First-principles data

Formula, Case, Method, Remark, "Local moment on the Mn atom (charge -3, in its PAW sphere) [μB]"
alpha-silicon nitride, Mn at an interstitial site, r2SCAN, a lower state may be missing, 2.14